RPBE//r2SCAN+rVV10 predicts that the reaction O-AlEt2* + N2H4 → O-AlEt(NHNH2)* + C2H6 (co-reactant's ligand exchange; following O-H* + AlEt3 → O-AlEt2* + C2H6; the grafted Al is bonded to one O and one OH of the surface) on SiO2(101) (α-cristobalite, 4.9 single silanols/nm²) (A_cell = 1.63 nm²) (remark: r2SCAN+rVV10 missed its lab check on barriers) has an energy barrier relative to the adsorbed reactants of 0.94 eV, an energy of the activated complex with the isolated reactants taken as zero of 0.16 eV and a reverse barrier from the adsorbed products of 0.62 eV.

rev-vdW-DF2//r2SCAN+rVV10 predicts that the reaction Ge-H* + Si2Cl6 → Ge-Si(SiCl3)Cl2* + HCl (ligand exchange on a hydrogen-ended surface; SiCl3 = trichlorosilyl) on Ge(100)-(2×1), with one H on each dimer atom (1.28 nm² cell) (remark: not checked against measurements) has an activation barrier relative to the adsorbed state of 1.50 eV, a ΔE‡ measured from the infinitely separated reactants of 1.07 eV, a reverse barrier from the adsorbed products of 0.98 eV and an overall kinetic barrier for reaction and desorption (largest cumulative climb between any state and a later one) of 1.50 eV.